First-principles data

formula; space group; case; method; remark; defect formation enthalpy ΔHf [eV]
W2MoSi6; C222; neutral tungsten-site vacancy, 36-atom simulation cell, with respect to the elemental phases; PET-OMat-S (machine-learned potential); -; 2.3
SnS2; -; neutral S vacancy in a sheet, 36-atom cell, Sn-rich; DFT (r2SCAN); doubtful: it includes the strain energy of another functional's geometry; 1.3
AlBAs2; R3m; neutral As vacancy (next to 1 Al and 3 B), 28-atom cell, from the pure elements; DFT (PBE); doubtful: it includes the strain energy of another functional's geometry; 3.5
Sc2InN3; P-3m1; neutral indium-site vacancy, 48-atom simulation cell, with respect to the elemental phases; PET-OMat-S (machine-learned potential); -; 4.2
rutile SnO2; P42/mnm; neutral oxygen-site vacancy, 24-atom cell, Sn-rich growth conditions; DFT (PBEsol); -; 1.5
La5YO9; P3m1; neutral lanthanum-site vacancy (site 5 of 5), 45-atom simulation cell, with respect to the elemental phases; DFT (PBEsol); doubtful: it includes the strain energy of another functional's geometry; 12.4
SnGeSi6; P-42m; neutral antisite silicon on the germanium sublattice, 32-atom simulation cell, with respect to the elemental phases; vdW-DF-cx; doubtful: it includes the strain energy of another functional's geometry; -0.1
CuAu-ordered InAlAs2; -; neutral antisite aluminum on the indium sublattice, 32-atom simulation cell, with respect to the elemental phases; SCAN; doubtful: it includes the strain energy of another functional's geometry; -0.5
ZrRuP; P31m; neutral P-on-Ru antisite, 27-atom cell, from the pure elements; DFT (PBEsol); -; 1.0
CuC2N2S2; P-1; neutral copper-site vacancy, 28-atom simulation cell, with respect to the elemental phases; DFT (LDA); -; 2.5
Ti4MoN5; C2/m; neutral Ti vacancy (site 2 of 2), 30-atom cell, from the pure elements; DFT (PBEsol); -; 3.1
TiTaCN; R3m; neutral titanium-site vacancy, 28-atom simulation cell, with respect to the elemental phases; RPBE; doubtful: it includes the strain energy of another functional's geometry; 3.4